Within rev-vdW-DF2, a freestanding sheet of NbWSe4 [Cm] (1-layer) (remark: doubtful: it includes the strain energy of another functional's geometry) is found to have a formation energy from the elements of -0.6 eV/atom.
ordered In0.5Ga0.5AlO3 [R3] was studied in SevenNet-l3i5+D3(BJ) (machine-learned potential), where its modulus of rigidity (Hill average) equals 96.99 GPa, its isotropic Young's modulus in the Voigt–Reuss–Hill (VRH) scheme equals 251.1 GPa, its maximum zone-centre vibrational frequency of the computational cell equals 689.5 cm⁻¹, its ΔE_mix vs. R32 InAlO3 and R32 GaAlO3 equals 5.187 meV atom⁻¹, its ν (Hill average) equals 0.294 and its polycrystalline longitudinal elastic wave velocity vl equals 7.710 km s⁻¹.
A substitutional C impurity at the N site (C_{N}) (next to 2 Ge and 1 Si) in ordered Ge1.5Si1.5N4 [P-6] (1 of 16 replaced) was studied in DFT (PBE), where its total spin moment ms of the cell equals 1 Bohr magnetons and its max. atomic spin moment ms equals 0.236 Bohr magnetons.
Within DFT (PBEsol), WSiC2(11-20) surface [R3m] (6.2 Å thick film) is found to have an E_vac − E_VBM of 4.8 eV.